crystal, theory, remark, result
elementary step BC* → C* + B* over the aluminum-terminated (110) facet of Al₃Ti, optB88-vdW//rev-vdW-DF2, the same calculation in rev-vdW-DF2 missed its lab check; the saddle has no imaginary mode on a rigid slab; the surface itself rearranges, activation barrier from the adsorbed reactant 1.87 eV
gas-phase reaction SbH2(NHMe) → SbH3 + HN=CH2, r2SCAN-D4//PBE0-D3(BJ), not checked against measurements, reaction enthalpy at 298 K 91.2 kJ/mol